Q: What does DFT-PBE give for Co8IrRh (space group No. 156) (-0.75% biaxial strain parallel to (0001))?
A: The a-axis length is 2.568 Å, the c lattice constant is 20.45 Å, the calculated density is 10.90 g/cm^3, the mean nearest-neighbour distance is 2.495 Å, the minimum distance from Ir to its nearest neighbors is 2.568 Å and the largest Ir–ligand distance in the first coordination shell is 2.625 Å.

Q: What does DFT-PBEsol give for Al4As2PSb (space group No. 25)?
A: The CBM effective mass is 0.27 m₀.

Q: What does DFT-HSE06 give for CdHgSTe (space group No. 156) (biaxially strained by +2% in the (0001) plane, cell otherwise fixed)?
A: The calculated band-gap energy is 0.00 eV.

Q: What does DFT-r2SCAN give for Al4C5HfZr (space group No. 160) (-1.5% biaxial strain parallel to (0001))?
A: The calculated band-gap energy is 0.00 eV.

Task: estimate the DFT-PBEsol result for hexagonal vanadium disilicide (+2% biaxial strain parallel to (0001)).
Answer: density of states within about 0.2 eV of the Fermi energy 0.565 states/eV per atom, strain-induced change in total energy 12.49 meV per atom and average in-plane normal stress (+ tensile, − compressive) 7.813 GPa

Measurements on Mg2Ge (Fm-3m) find a bulk modulus of 54.6 GPa (Voigt average from measured stiffnesses).
Task: estimate the DFT-PBEsol result for cubic magnesium germanide.
Answer: compression modulus 53 GPa

Task: estimate the DFT-PBE result for Mn2NNi2 (space group No. 65) (pressure: 3 GPa).
Answer: magnetic moment per atom 1.22 Bohr magnetons per atom

Task: estimate the PBEsol+D3 result for GeO4Si (space group No. 65) (pressure: 6 GPa).
Answer: atomic volume 8.5 Å^3/atom

Task: estimate the optB88-vdW result for ClCsIRb (space group No. 99) (-2.4% biaxial strain parallel to (001)).
Answer: atomic volume 45.8 Å^3/atom

Q: What does DFT-r2SCAN give for Ni3Au2Cd3 (space group Pmmm) (+1.12% shear strain between [100] and [001])?
A: The density of states within about 0.2 eV of the Fermi energy is 0.389 states/eV per atom.

Q: What does PET-OMAD-S (machine-learned potential) give for LiLaAg2 (space group P4/mmm)?
A: The ΔHf is -0.12 eV per atom.

In experiments on unstrained Y2O3 (Ia-3), the band gap is 5.7 eV.
Q: What does DFT-r2SCAN give for yttria (space group No. 206) (in the unit cell of In2O3)?
A: The calculated band-gap energy is 5.19 eV.